Ag5Al3 in C2/m, neutral Ag monovacancy (VAg) (site 2 of 3), in the silver-rich limit, using a cell of 24 atoms by PBEsol → formation energy 0.8 eV
Ta3V8Au in P3m1 by SevenNet-0 (machine-learned potential) → shear modulus (Hill average) 42.44 GPa, Young's modulus (Hill average) 118.6 GPa, elastic constant C11 247.2 GPa, elastic constant C12 161.4 GPa, elastic constant C13 163.7 GPa, elastic constant C33 262.7 GPa
In2GaAl2Sb5(1 0 0) slab in I-4m2, 6.7 Å thick layer by HSE06 → mean distance to the nearest neighbour 2.718 Å, distance between the film's outermost nuclei 5.190 Å, shortest distance between two atoms 2.660 Å
GaAl2As3(1 0 0) slab in Pmn21, 12.1 Å thick layer by r2SCAN → surface energy 0.8 J/m2
Mg2Zn2S3Te in P3m1, neutral F interstitial (F(i)), 32-atom host supercell, chemical potentials taken from the elemental phases by SevenNet-l3i5 (machine-learned potential) → formation energy -3.7 eV
Mn3Ni2(1 1 0) slab in P4/mmm, 7.8 Å thick layer by HSEsol (remark: doubtful: it includes the strain energy of another functional's geometry) → surface energy 1.9 J/m2
BaIn2Ga in Amm2, (010) surface, 7.6 Å film by PBEsol → density of states within about 0.2 eV of the Fermi level 0.627 states/eV per atom
NaTi5Se8 in C2/m, neutral Se monovacancy (VSe) (site 3 of 4), 28-atom host supercell, chemical potentials taken from the elemental phases by MS0 (remark: doubtful: it includes the strain energy of another functional's geometry) → formation energy 3.3 eV
SrLa3Ti4O12 in Pmm2 by r²SCAN+SOC → density of states within about 0.4 eV of the Fermi level 0.383 states/eV per atom
InSiS3 in P-31m by HSE06+D3 → calculated smallest direct gap 2.999 eV
WV2O6 in P42/mnm, Mn on the vanadium site (Mn(V)), 1 in every 8 substituted by r2SCAN → lattice constant a 4.618 Å, lattice constant c 8.891 Å, mean distance from the doped site to its 6 nearest neighbours 2.053 Å, change in volume per atom 0.136 %
In4GaPAs4(0 1 0) slab in Cm, 8.4 Å thick layer by HISS → calculated band gap 1.9 eV